Calculated properties

DFT-r2SCAN run on Cd7Al [#225] finished: density = 7.963 g/cm³, mean distance to the nearest neighbour = 3.107 Å, lattice constant a = 8.789 Å, mean distance from the Cd site to its 12 nearest neighbours = 3.107 Å
DFT-r2SCAN run on CaYLi2In2 [P-3m1] finished: density = 4.075 g/cm³, mean distance to the nearest neighbour = 3.012 Å, lattice constant a = 4.925 Å, lattice constant c = 7.227 Å, mean distance from the In site to its 3 nearest neighbours = 2.845 Å
DFT-HSE06 run on HfSi6C7 [#44] finished: density = 4.664 g/cm³, mean distance to the nearest neighbour = 1.895 Å, lattice constant a = 3.127 Å, lattice constant b = 22.34 Å, lattice constant c = 4.394 Å, mean distance from the Hf site to its 4 nearest neighbours = 2.127 Å
DFT-HSE06 run on RbBr3 [#166] finished: density = 2.526 g/cm³, mean distance to the nearest neighbour = 2.782 Å, lattice constant a = 5.646 Å, lattice constant c = 23.23 Å, mean distance from the Rb site to its 6 nearest neighbours = 3.523 Å